Computed values

the (100) orthorhombic NOF surface (space group Pnma) was studied in r2SCAN+rVV10, where its surface formation energy equals 0.11 J/m². zeta-Nb2O5 was studied in DFT-r2SCAN, where its r2SCAN phonon thermal conductivity in the a direction at room temperature from Boltzmann transport theory equals 6.76 W m⁻¹ K⁻¹, its κ_lat,b (300 K, BTE, r2SCAN) equals 7.35 W m⁻¹ K⁻¹, its lattice thermal conductivity κL in the c direction at room temperature from the phonon BTE with the r2SCAN functional equals 7.67 W m⁻¹ K⁻¹, its phonon mean free path at 50% cumulative lattice thermal conductivity at room temperature (BTE, r2SCAN) equals 31.0 nm, its average lattice thermal conductivity κL at room temperature without isotope scattering (Boltzmann transport equation, r2SCAN) equals 7.06 W m⁻¹ K⁻¹ and its four-phonon contribution to the total scattering rate of heat-carrying phonons at room temperature (BTE, r2SCAN) equals 5.0 %. Measurements on Nb2O5 (amorphous) find a thermal conductivity of 1.1 W/(m K) (film, 298 K, after heating to 500 C, picosecond thermoreflectance).